DFT results

RPBE on r²SCAN+rVV10 geometries predicts that single gallium adatom on suspended monolayer PtSe2 (1T polytype) without defects (remark: not checked against measurements) has a trans-sheet penetration energy barrier measured from the deepest adsorption or binding site of 2.41 eV.

TASK gives near-interface oxygen vacancy in a-ZrO2/a-Al2O3 (distance to interface 2 = 5.2 Å, in a-Al2O3, Al coordination number 3) (remark: one site in one model; a metastable level in HSE06; the same calculation in HSE06 missed its lab check) a +1/0 trap level above the valence band edge of amorphous ZrO2 of 3.01 eV.

rev-vdW-DF2//r²SCAN+rVV10 predicts that an inhibitor layer of aniline (bound by aniline → C6H6N* + ½ H2) on (0001)-oriented Ru with a (2×2) superstructure of hcp-bound O (one O per four surface Ru atoms) (1.76 nm² supercell) (remark: r2SCAN+rVV10 missed its lab check on layers' densities and losses) has a reaction energy per molecule for raising the grafting density from 0 to 0.6 nm⁻² of -0.96 eV, a reaction energy per molecule for raising the grafting density from 0.6 to 1.1 nm⁻² of -0.99 eV, a reaction energy per molecule for raising the grafting density from 1.1 to 1.7 nm⁻² of -0.97 eV, a reaction energy per molecule for raising the grafting density from 1.7 to 2.3 nm⁻² of -0.90 eV, a reaction energy per molecule for raising the grafting density from 2.3 to 2.8 nm⁻² of -1.00 eV and a reaction energy per molecule for raising the grafting density from 2.8 to 3.4 nm⁻² of -1.12 eV.

rev-vdW-DF2 predicts that an ordered monolayer of the phosphonic acid C8H19O3P (R-PO(OH)2 → RPO3H* + ½ H2, R = octyl) on bare Cu(100) surface (grafting density 5.26 molecules/nm², 2 per simulation cell) (remark: not checked against measurements) has a bare-surface work function Φ0 of 4.81 eV.

transition-state theory on HSE06-D3(BJ)//r²SCAN+rVV10 predicts that the reaction PhPO3H2 → PC6H6O3* + H* (PhPO3H2 = phenylphosphonic acid) on amorphous Al2O3 with 7.2 OH per nm² (1.11 nm² cell, gas at 10 Pa) (remark: r2SCAN+rVV10 missed its lab check on sticking probabilities; includes a surface proton's move; no saddle was found; one patch of a glass that a learned potential made; the product can fall back, so it assumes a further step that takes 1 s; the slab has a lower form) has a common logarithm of the net per-site reaction rate in s⁻¹ at 150 °C, competition from other reactions ignored of 4.3, a common logarithm of the net per-site reaction rate in s⁻¹ at 250 °C, competition from other reactions ignored of 4.3, a common logarithm of the net per-site reaction rate in s⁻¹ at 350 °C, competition from other reactions ignored of 4.2 and a common logarithm of the net per-site reaction rate in s⁻¹ at 450 °C, competition from other reactions ignored of 2.7.

CCSD(T) with measured sublimation enthalpies predicts that the reaction Ir(C2H4)2(acac)(g) → Ir(s) + 2 C2H4(g) + 3/2 C2H2(g) + 2 CO(g) + 2 H2(g) (acac: acetylacetonate) has a change in enthalpy on reaction, ΔH, at 298 K of 4.94 eV.

HSE06 gives Mo_Se defect in a free-standing 2H-WSe2 monolayer a stable charge state at midgap Fermi level of 0.00 e, a stable charge state, max. of 1 e and a minimum stable charge state of -1 e.

ωB97X-D3(BJ) predicts that the reactant complex of the gas-phase reaction CH3CH2OH + Si(O)(OSiH3)3 → CH3CHOH + Si(OH)(OSiH3)3 (doublet; second reactant: a molecular model of a non-bridging oxygen, which is an Si-O radical; surface modeled: silica) has a S − S(separated reactants) at 298 K and 1 bar of -187.2 J/(mol K), a net Hirshfeld charge on the first reactant moiety of 0.17 e and a total spin population on the atoms of the first reactant of 0.10.